Simulation summary

Formula; Symmetry; Case; Theory; E(ε) − E(0) [meV per atom]; Uniaxial tensile stress (negative in compression) [GPa]
Ge2NbO8Sc; I-4, no. 82; -1% uniaxial strain along [001]; PBEsol; 0.896; -2.541